crystal  system  theory  shortest nonbonded Cl···S distance between adsorbate Cl and surface S [angstrom]  largest adsorption-induced change in Si-Cl bond length [angstrom]  largest adsorption-induced change in Si-H bond length [angstrom]
SiHCl3 adsorbed on a free monolayer of WS2  coverage 0.72 per nm², intact  r2SCAN+rVV10  3.72  0.001  0.000